Relaxed structures from a DFT study of O on Sb's site at the Ga core of the 90° Shockley partial in GaSb (F-43m)

They can include metastable forms and reference structures, such as a clean host or a free molecule. Learned potentials proposed many of the starting structures, and made any amorphous part.

The defect in the dipole's cell (Ga288OSb287, charge +1), relaxed in r2SCAN:
576
Lattice="21.2393 -21.3152 0.0118 23.7565 21.3152 -0.032 0 0 17.3492" pbc="T T T"
Sb 22.129 -18.205 0.02
Ga 24.603 -17.302 0.016
Sb 16.979 -14.648 0.016
Sb 24.49 -14.647 0.011
Ga 19.488 -13.758 0.018
Ga 26.951 -13.703 0.005
Sb 11.885 -11.117 0.03
Sb 19.45 -11.096 0.014
Sb 26.92 -11.064 -0.001
Ga 14.413 -10.227 0.002
Ga 21.958 -10.21 0.008
Sb 21.99 -7.55 0.007
Ga 17 -6.671 0.005
Ga 24.495 -6.654 0
Ga 31.923 -6.697 0.014
Ga 9.363 -6.611 0.03
Sb 17.124 -4.011 -0.002
Sb 24.61 -3.994 -0.001
Sb 31.971 -4.047 0.013
Sb 9.278 -3.893 0.036
Ga 4.17 -3.097 0.031
Ga 19.667 -3.116 -0.004
Ga 27.12 -3.096 -0.009
Sb 19.978 -0.467 -0.002
Ga 8.915 0.597 -0.002
Sb 22.837 3.101 -0.01
Sb 38.355 3.055 0.009
Ga 17.936 3.999 -0.009
Ga 25.366 4.013 -0.008
Ga 40.852 4.008 -0.004
Sb 18.031 6.646 -0.005
Sb 33.094 6.594 0.027
Sb 25.496 6.671 -0.004
Ga 20.521 7.539 -0.008
Ga 35.628 7.503 0
Ga 28.022 7.554 0.003
Sb 20.565 10.191 -0.001
Sb 28.076 10.224 0.002
Ga 15.62 11.058 0.023
Ga 23.054 11.097 -0.007
Ga 30.6 11.111 0.019
Sb 23.031 13.756 -0.007
Sb 30.593 13.794 0.005
Ga 18.067 14.575 -0.015
Ga 25.524 14.653 -0.006
Sb 25.431 17.312 -0.011
Ga 20.417 18.181 -0.012
Sb 3.796 -0.443 0.134
Ga 1.245 0.455 0.053
Ga 14.748 0.574 0.11
Ga 33.068 3.9 0.071
Sb 15.594 13.691 0.066
Ga 34.474 -3.262 0.189
Sb 34.994 -0.683 0.699
Ga 12.23 0.704 0.71
Sb 37.635 -0.66 1.921
Sb 11.786 3.126 1.973
Ga 15.888 -3.058 2.138
Sb 31.099 -0.499 2.119
Sb 16.197 -0.409 2.143
Sb 23.702 -0.446 2.147
Ga 18.747 0.436 2.141
Ga 26.258 0.459 2.091
Ga 42.526 0.469 2.148
Sb 26.619 3.104 2.148
Ga 7.023 4.084 2.137
Ga 14.224 4.079 2.118
Ga 9.404 7.636 2.117
Sb 18.396 -18.197 2.185
Ga 20.886 -17.295 2.189
Sb 20.757 -14.644 2.183
Sb 28.188 -14.597 2.158
Ga 15.661 -13.813 2.188
Ga 23.248 -13.756 2.179
Sb 15.658 -11.126 2.185
Sb 23.205 -11.101 2.174
Sb 30.623 -11.062 2.153
Ga 33.131 -10.277 2.158
Ga 10.621 -10.195 2.203
Ga 18.182 -10.223 2.187
Ga 25.691 -10.197 2.173
Sb 33.12 -7.654 2.164
Sb 10.64 -7.497 2.207
Sb 18.221 -7.549 2.193
Sb 25.717 -7.547 2.169
Ga 13.198 -6.674 2.151
Ga 20.747 -6.664 2.178
Ga 28.211 -6.667 2.16
Sb 13.307 -3.987 2.18
Sb 20.866 -4.001 2.184
Sb 28.303 -4.013 2.16
Sb 5.507 -3.944 2.198
Ga 38.014 -3.274 2.17
Ga 30.799 -3.156 2.186
Ga 23.39 -3.097 2.165
Ga 5.217 0.476 2.215
Sb 4.606 3.101 2.169
Sb 19.11 3.082 2.158
Ga 36.936 3.846 2.171
Ga 21.614 3.991 2.156
Ga 29.194 3.962 2.159
Sb 21.746 6.648 2.159
Sb 29.286 6.636 2.163
Sb 36.886 6.555 2.163
Sb 14.322 6.705 2.154
Ga 16.817 7.531 2.164
Ga 31.834 7.49 2.208
Ga 24.249 7.559 2.162
Sb 16.846 10.17 2.183
Sb 24.307 10.221 2.164
Sb 31.865 10.186 2.186
Ga 19.323 11.071 2.167
Ga 26.815 11.121 2.166
Sb 19.295 13.721 2.168
Sb 26.81 13.788 2.163
Ga 21.769 14.627 2.162
Ga 29.322 14.7 2.176
Sb 21.666 17.281 2.153
Ga 24.136 18.189 2.153
Sb 23.791 20.847 2.169
Ga 35.596 -6.813 2.276
Ga 8.019 -2.973 2.264
Sb 7.892 -0.293 2.343
Sb 34.285 3.004 2.294
Sb 35.569 -4.184 2.378
Ga 33.547 0.439 2.612
Sb 12.455 -0.356 3.661
Ga 29.861 0.445 4.239
Ga 38.667 0.445 4.206
Ga 10.636 4.093 4.216
Sb 10.649 6.727 4.242
Sb 24.486 -14.658 4.346
Ga 26.956 -13.755 4.343
Sb 19.452 -11.109 4.349
Sb 26.907 -11.112 4.338
Ga 21.959 -10.219 4.343
Ga 29.384 -10.232 4.328
Sb 21.993 -7.56 4.341
Sb 29.382 -7.605 4.332
Ga 31.886 -6.846 4.332
Ga 24.493 -6.656 4.336
Sb 31.886 -4.231 4.329
Sb 24.607 -4.001 4.33
Ga 19.614 -3.089 4.345
Ga 27.111 -3.107 4.325
Ga 12.031 -2.919 4.286
Sb 27.369 -0.453 4.298
Sb 41.244 -0.471 4.253
Sb 3.844 -0.443 4.321
Ga 14.944 0.41 4.319
Ga 1.308 0.457 4.313
Ga 22.458 0.451 4.329
Sb 15.388 3.071 4.263
Sb 22.834 3.097 4.322
Sb 38.325 3.088 4.324
Sb 8.176 3.222 4.337
Ga 17.88 3.967 4.316
Ga 25.368 4 4.316
Ga 40.849 3.995 4.315
Sb 18.016 6.623 4.33
Sb 25.499 6.664 4.323
Ga 20.507 7.522 4.326
Ga 35.627 7.489 4.343
Ga 13.123 7.585 4.322
Ga 28.025 7.553 4.326
Sb 13.12 10.211 4.332
Sb 20.559 10.176 4.329
Sb 28.082 10.226 4.33
Ga 23.046 11.089 4.332
Ga 30.606 11.13 4.343
Sb 23.024 13.747 4.329
Sb 30.621 13.819 4.338
Ga 18.061 14.589 4.346
Ga 25.516 14.644 4.328
Sb 25.415 17.302 4.32
Ga 20.423 18.193 4.317
Sb 22.141 -18.21 4.351
Ga 24.613 -17.308 4.356
Sb 16.975 -14.661 4.353
Ga 19.486 -13.77 4.351
Sb 11.883 -11.126 4.367
Ga 14.403 -10.205 4.355
Sb 14.435 -7.519 4.358
Ga 16.967 -6.616 4.355
Ga 9.384 -6.523 4.379
Sb 39.229 -4.078 4.362
Sb 17.048 -3.94 4.371
Sb 9.413 -3.816 4.387
Ga 4.147 -3.107 4.353
Sb 19.88 -0.436 4.371
Sb 30.424 3.059 4.356
Sb 33.087 6.583 4.41
Ga 15.62 11.023 4.36
Sb 15.61 13.651 4.404
Ga 34.296 -3.288 4.544
Ga 33.051 3.888 4.469
Ga 8.786 0.666 4.737
Sb 33.801 -0.695 5.07
Ga 11.073 0.635 5.697
Sb 31.145 -0.669 6.259
Sb 37.676 -0.511 6.437
Ga 42.529 0.449 6.419
Sb 11.812 3.129 6.352
Ga 9.425 7.573 6.434
Sb 18.372 -18.214 6.518
Ga 20.869 -17.317 6.521
Sb 20.747 -14.661 6.521
Sb 28.185 -14.608 6.524
Ga 15.709 -13.761 6.525
Ga 23.241 -13.772 6.518
Sb 15.682 -11.092 6.52
Sb 23.194 -11.116 6.514
Sb 30.633 -11.104 6.481
Ga 33.121 -10.257 6.513
Ga 10.62 -10.185 6.533
Ga 18.2 -10.204 6.513
Ga 25.681 -10.217 6.505
Sb 25.7 -7.568 6.506
Sb 33.115 -7.63 6.525
Sb 10.634 -7.489 6.539
Sb 18.234 -7.54 6.507
Ga 20.756 -6.657 6.505
Ga 28.191 -6.702 6.503
Ga 13.16 -6.559 6.512
Sb 28.254 -4.061 6.502
Sb 5.434 -4.015 6.52
Sb 20.873 -3.999 6.497
Sb 13.205 -3.867 6.502
Ga 30.746 -3.271 6.478
Ga 37.974 -3.176 6.511
Ga 7.923 -3.067 6.53
Ga 23.396 -3.096 6.496
Sb 23.698 -0.447 6.488
Ga 18.577 0.446 6.547
Ga 26.219 0.477 6.478
Sb 4.592 3.108 6.521
Sb 19.084 3.079 6.49
Sb 26.595 3.118 6.495
Ga 14.287 4.005 6.452
Ga 21.602 3.979 6.486
Ga 29.151 3.999 6.492
Ga 37.043 3.977 6.532
Ga 7.029 4.074 6.534
Sb 21.739 6.64 6.494
Sb 36.952 6.645 6.51
Sb 14.325 6.651 6.475
Sb 29.269 6.663 6.504
Ga 16.811 7.521 6.502
Ga 24.244 7.539 6.493
Ga 31.809 7.534 6.544
Sb 16.845 10.162 6.527
Sb 24.295 10.199 6.498
Sb 31.856 10.215 6.521
Ga 19.328 11.055 6.499
Ga 26.801 11.087 6.499
Sb 19.31 13.7 6.498
Sb 26.777 13.749 6.497
Ga 21.775 14.641 6.496
Ga 29.281 14.642 6.5
Sb 21.677 17.3 6.489
Ga 24.151 18.205 6.489
Sb 23.852 20.869 6.459
Ga 35.603 -6.807 6.577
Sb 35.576 -4.176 6.648
Ga 15.787 -3.006 6.552
Sb 7.331 -0.455 6.637
Ga 4.861 0.447 6.575
Sb 34.52 3.056 6.639
Sb 15.946 -0.341 6.681
Ga 35.246 0.485 6.948
Sb 11.094 -0.405 8.229
Ga 30.118 0.45 8.537
Ga 10.674 4.088 8.537
Ga 11.717 -2.998 8.579
Sb 19.948 -0.456 8.642
Sb 41.418 -0.47 8.63
Sb 27.525 -0.45 8.581
Ga 38.926 0.427 8.553
Ga 22.474 0.455 8.639
Sb 30.46 3.09 8.633
Sb 10.645 6.714 8.6
Ga 13.13 7.555 8.64
Sb 22.125 -18.214 8.697
Ga 24.596 -17.311 8.694
Sb 16.981 -14.653 8.695
Sb 24.492 -14.655 8.688
Ga 19.49 -13.76 8.691
Ga 26.956 -13.718 8.682
Sb 11.882 -11.108 8.704
Sb 19.45 -11.097 8.685
Sb 26.923 -11.076 8.675
Ga 14.402 -10.193 8.682
Ga 21.957 -10.21 8.681
Ga 29.416 -10.209 8.65
Sb 29.432 -7.563 8.666
Sb 14.441 -7.51 8.66
Sb 21.988 -7.549 8.677
Ga 31.924 -6.702 8.686
Ga 9.305 -6.627 8.705
Ga 16.981 -6.647 8.674
Ga 24.493 -6.65 8.672
Sb 31.973 -4.051 8.687
Sb 39.224 -4.104 8.656
Sb 9.225 -3.962 8.71
Sb 17.094 -3.986 8.66
Sb 24.608 -3.99 8.667
Ga 4.158 -3.108 8.704
Ga 19.642 -3.105 8.667
Ga 27.117 -3.09 8.663
Ga 1.251 0.446 8.726
Sb 8.264 3.098 8.659
Sb 22.827 3.1 8.66
Sb 38.357 3.052 8.683
Sb 15.485 3.216 8.667
Ga 33.066 3.903 8.744
Ga 17.967 4.041 8.665
Ga 25.356 4.007 8.663
Ga 40.856 4.003 8.672
Sb 33.093 6.597 8.701
Sb 18.053 6.676 8.673
Sb 25.486 6.663 8.668
Ga 28.011 7.541 8.676
Ga 35.626 7.51 8.675
Ga 20.538 7.557 8.666
Sb 13.128 10.182 8.652
Sb 20.572 10.204 8.674
Sb 28.059 10.205 8.675
Ga 15.613 11.044 8.695
Ga 23.059 11.103 8.667
Ga 30.578 11.089 8.692
Sb 15.592 13.681 8.739
Sb 23.029 13.759 8.667
Sb 30.559 13.759 8.678
Ga 18.065 14.571 8.658
Ga 25.521 14.651 8.668
Sb 25.421 17.308 8.664
Ga 20.423 18.178 8.661
Sb 3.796 -0.453 8.801
Ga 8.618 0.42 8.763
Ga 34.476 -3.264 8.863
Ga 14.892 0.659 9.029
Sb 34.997 -0.685 9.374
Ga 12.617 0.673 10.116
Sb 37.641 -0.662 10.593
Sb 13.223 -3.833 10.718
Sb 11.868 3.185 10.69
Sb 28.193 -14.625 10.831
Sb 23.205 -11.102 10.845
Sb 30.63 -11.097 10.815
Ga 33.129 -10.284 10.827
Ga 25.69 -10.194 10.841
Sb 33.12 -7.659 10.835
Sb 25.716 -7.543 10.838
Ga 20.745 -6.662 10.846
Ga 28.21 -6.664 10.827
Ga 13.169 -6.531 10.792
Sb 20.867 -3.999 10.841
Sb 28.302 -4.01 10.83
Ga 38.016 -3.277 10.844
Ga 15.856 -3.055 10.815
Ga 23.391 -3.093 10.833
Sb 31.095 -0.498 10.789
Sb 23.703 -0.442 10.803
Ga 26.257 0.463 10.756
Ga 42.538 0.463 10.829
Sb 19.128 3.097 10.836
Sb 26.618 3.107 10.82
Ga 36.936 3.847 10.844
Ga 7.033 4.049 10.795
Ga 21.627 3.998 10.836
Ga 29.193 3.964 10.832
Ga 14.284 4.156 10.804
Sb 29.287 6.638 10.837
Sb 36.885 6.557 10.835
Sb 21.754 6.653 10.836
Sb 14.351 6.763 10.836
Ga 9.417 7.591 10.766
Ga 16.846 7.563 10.842
Ga 24.253 7.559 10.838
Sb 24.304 10.219 10.839
Ga 19.335 11.087 10.843
Ga 26.809 11.112 10.842
Sb 19.301 13.732 10.844
Sb 26.795 13.776 10.841
Ga 21.776 14.634 10.839
Ga 29.303 14.678 10.848
Sb 21.671 17.286 10.831
Ga 24.141 18.191 10.834
Sb 18.397 -18.203 10.862
Ga 20.885 -17.3 10.865
Sb 20.757 -14.648 10.857
Ga 15.659 -13.808 10.86
Ga 23.248 -13.758 10.851
Sb 15.656 -11.117 10.851
Ga 10.624 -10.175 10.875
Ga 18.181 -10.219 10.855
Sb 10.641 -7.476 10.863
Sb 18.219 -7.546 10.852
Ga 35.596 -6.817 10.949
Sb 5.471 -3.971 10.88
Ga 30.799 -3.156 10.856
Ga 7.975 -3.02 10.915
Sb 16.381 -0.443 10.901
Ga 18.874 0.444 10.864
Ga 5.127 0.459 10.949
Sb 4.601 3.095 10.851
Ga 31.835 7.496 10.883
Sb 16.859 10.194 10.859
Sb 31.868 10.192 10.858
Sb 23.808 20.85 10.857
Sb 34.284 3.005 10.967
Sb 35.57 -4.187 11.052
Sb 7.732 -0.354 11.13
Ga 33.545 0.44 11.282
Sb 12.532 -0.289 12.761
Ga 12.047 -2.914 12.922
Sb 41.243 -0.47 12.928
Ga 29.859 0.446 12.91
Ga 38.666 0.445 12.879
Sb 15.416 3.085 12.943
Ga 10.668 4.114 12.881
Sb 10.653 6.743 12.924
Sb 22.139 -18.209 13.033
Ga 24.61 -17.306 13.03
Sb 16.975 -14.661 13.022
Sb 24.485 -14.656 13.02
Ga 19.486 -13.768 13.021
Ga 26.954 -13.749 13.001
Sb 11.885 -11.12 13.034
Sb 19.452 -11.108 13.017
Sb 26.906 -11.107 13.003
Ga 14.398 -10.181 13.011
Ga 21.959 -10.217 13.013
Ga 29.386 -10.234 12.981
Sb 21.992 -7.558 13.009
Sb 29.382 -7.606 12.996
Sb 14.428 -7.484 12.975
Ga 31.886 -6.846 13.003
Ga 24.493 -6.653 13.005
Ga 16.975 -6.63 13.024
Ga 9.393 -6.522 13.038
Sb 31.885 -4.23 13.001
Sb 39.23 -4.076 13.039
Sb 17.071 -3.962 13.014
Sb 24.607 -3.998 12.998
Sb 9.426 -3.812 13.035
Ga 4.146 -3.114 13.042
Ga 19.637 -3.097 13.012
Ga 27.112 -3.104 12.996
Sb 27.366 -0.45 12.969
Ga 15.092 0.408 13.03
Ga 1.297 0.457 13.028
Ga 22.532 0.453 13.019
Sb 22.85 3.103 13.001
Sb 30.424 3.061 13.029
Sb 38.323 3.087 12.998
Sb 8.206 3.231 13.011
Ga 17.901 3.979 12.996
Ga 25.379 4.006 12.995
Ga 40.848 3.995 12.987
Sb 18.029 6.634 13.009
Sb 25.505 6.669 13.001
Ga 20.518 7.529 13.003
Ga 35.628 7.492 13.015
Ga 13.125 7.608 12.999
Ga 28.031 7.557 13.002
Sb 13.12 10.229 13.01
Sb 20.564 10.182 13.006
Sb 28.087 10.23 13.005
Ga 15.624 11.032 13.037
Ga 23.05 11.092 13.009
Ga 30.611 11.134 13.016
Sb 23.025 13.749 13.008
Sb 30.626 13.824 13.01
Ga 18.063 14.592 13.022
Ga 25.517 14.643 13.008
Sb 25.413 17.3 13.006
Ga 20.424 18.194 12.994
Sb 3.825 -0.451 13.069
Sb 19.986 -0.45 13.069
Ga 33.05 3.89 13.142
Sb 33.088 6.586 13.084
Sb 15.611 13.658 13.08
Ga 34.295 -3.288 13.216
Ga 8.764 0.677 13.463
Sb 33.797 -0.695 13.741
Ga 10.931 0.816 14.766
Sb 31.142 -0.67 14.931
Sb 30.629 -11.072 15.148
Sb 13.29 -3.896 15.106
Sb 37.672 -0.509 15.11
Ga 42.512 0.452 15.101
Sb 11.813 3.286 15.095
Ga 14.323 4.042 15.124
Sb 14.333 6.682 15.149
Ga 9.415 7.614 15.095
Sb 18.369 -18.21 15.193
Ga 20.866 -17.311 15.197
Sb 20.745 -14.655 15.195
Sb 28.181 -14.577 15.188
Ga 15.708 -13.76 15.19
Ga 23.239 -13.767 15.191
Sb 15.682 -11.089 15.174
Sb 23.193 -11.111 15.186
Ga 10.628 -10.194 15.207
Ga 18.203 -10.212 15.185
Ga 25.68 -10.214 15.174
Ga 33.122 -10.243 15.191
Sb 18.24 -7.55 15.177
Sb 25.698 -7.565 15.176
Sb 33.115 -7.618 15.201
Sb 10.648 -7.491 15.2
Ga 20.762 -6.665 15.179
Ga 28.191 -6.704 15.17
Ga 13.19 -6.615 15.176
Sb 28.252 -4.062 15.173
Sb 5.465 -3.999 15.204
Sb 20.884 -4.008 15.171
Ga 30.744 -3.272 15.151
Ga 37.972 -3.173 15.186
Ga 7.967 -3.053 15.172
Ga 23.408 -3.1 15.172
Ga 15.881 -3.036 15.216
Sb 23.731 -0.452 15.185
Ga 18.698 0.448 15.23
Ga 26.243 0.478 15.165
Sb 4.606 3.119 15.194
Sb 19.105 3.088 15.168
Sb 26.603 3.12 15.174
Ga 21.619 3.988 15.167
Ga 29.157 4.002 15.17
Ga 37.041 3.977 15.205
Ga 7.031 4.113 15.184
Sb 21.747 6.646 15.172
Sb 36.952 6.645 15.181
Sb 29.274 6.666 15.181
Ga 16.821 7.535 15.176
Ga 24.253 7.547 15.171
Ga 31.813 7.535 15.221
Sb 16.85 10.174 15.204
Sb 24.303 10.207 15.175
Sb 31.861 10.219 15.195
Ga 19.333 11.059 15.175
Ga 26.811 11.098 15.175
Sb 19.311 13.704 15.175
Sb 26.792 13.761 15.175
Ga 21.775 14.642 15.174
Ga 29.3 14.656 15.175
Sb 21.674 17.3 15.168
Ga 24.147 18.205 15.171
Sb 23.827 20.867 15.152
Ga 35.604 -6.801 15.253
Sb 35.574 -4.171 15.322
Sb 16.099 -0.38 15.323
Ga 4.91 0.463 15.296
Sb 34.518 3.056 15.312
Sb 7.413 -0.445 15.408
Ga 35.242 0.485 15.62
O 10.763 0.352 16.829
Ga 30.126 0.448 17.217
Ga 38.914 0.429 17.229
Ga 29.411 -10.196 17.326
Sb 29.429 -7.553 17.341
Sb 14.463 -7.55 17.332
Sb 39.221 -4.101 17.331
Ga 11.919 -3.557 17.332
Sb 27.536 -0.455 17.267
Sb 41.402 -0.469 17.306
Ga 22.498 0.455 17.332
Sb 30.463 3.088 17.31
Sb 8.27 3.21 17.324
Sb 15.439 3.156 17.329
Ga 10.656 4.248 17.252
Sb 10.637 6.838 17.285
Ga 13.145 7.584 17.319
Sb 13.137 10.205 17.33
